HISS gives a normal Ge-Ge bond in the near-interface region of GeO2 on (001)-oriented Ge (model 2) (0.0 Å into the Ge from interface 1, total charge 0, reaction: Ge-Ge + H2O → Ge-OH + H-Ge) (remark: one path at one site in one model; the bonds that change differ from those named; not checked against measurements) a ΔE_IS vs. neutral site + H2O(g) of 0.03 eV, a TS energy referenced to the separated reactants, neutral site and gas-phase H2O of 2.02 eV and an energy of the reaction-path end point relative to the neutral site and H2O at infinite separation of 0.79 eV.
HISS predicts that a regular near-interface Hf-O bond for (100)-oriented orthorhombic HfO2 on amorphous SiO2 (0.6 Å into the orthorhombic HfO2 from interface 1, total charge 0, reaction: Hf-O + H2O → Hf-OH + H-O) (remark: one path at one site in one model; not checked against measurements) has a ΔE_IS vs. neutral site + H2O(g) of -0.60 eV and an energy of the reaction-path end point relative to the neutral site and H2O at infinite separation of -0.54 eV.
RPBE gives an O vacancy near the SiO2/Al0.25Ga0.75N interface, polar faces of Al0.25Ga0.75N (1.1 Å into the amorphous SiO2 from interface 2, the N face, (000-1), of Al0.25Ga0.75N against SiO2, total charge 0, reaction: Si-Si + H2O → Si-OH + H-Si) (remark: one path at one site in one model; the bonds that change differ from those named; an end point may not be fully relaxed; the reactants have a lower arrangement; not checked against measurements) a ΔE_IS vs. neutral site + H2O(g) of 0.19 eV.
RPBE predicts that a regular Si-O bond near the interface of SiO2 on Si0.5Ge0.5(001) strained to Si (0.8 Å into the amorphous SiO2 from interface 1, total charge 0, reaction: among the atoms of Si-O + H2O, a step that breaks O-H and forms Si-O, Si-O and O-H) (remark: one path at one site in one model; not checked against measurements) has a ΔE_IS vs. neutral site + H2O(g) of 0.36 eV and an energy of the reaction-path end point relative to the neutral site and H2O at infinite separation of 1.71 eV.